gaseous ClF3⁻ (doublet, anion of: chlorine trifluoride) was studied in ωB97X-D3(BJ), where its minimum center–ligand bond length r(Cl–F) equals 1.795 angstrom, its largest Cl–F separation between centre and ligand equals 2.161 angstrom, its min ∠F-Cl-F equals 91 deg and its max. bond angle F-Cl-F equals 178 deg.